Simulation summary

With PBEsol ΔSCF on r2SCAN+rVV10 geometries, we obtain for a surface Ge atom (bonded to 3 Ge, and to Ti of the adsorbate; 0.2 Å above the adsorbate-free surface's top heavy atom) beside the adsorbed product of the step Ge-H* + Ti(NMe2)4 → Ge-Ti(NMe2)3* + HNMe2 on germanium (100) surface in the 2×1 reconstruction with one hydrogen atom bonded to each dimer atom (surface coverage 0.78 nm⁻²) (remark: its lab check passed, but had no case like this; a 3p hole stands in for the 3d one; the product may have lower forms) a Ge 3d5/2 core-level binding energy (CLBE, from the surface's pre-adsorption vacuum level, aligned to one measured peak) of 33.34 eV and a Ge 3d5/2 binding energy shift relative to the substrate peak of -0.36 eV.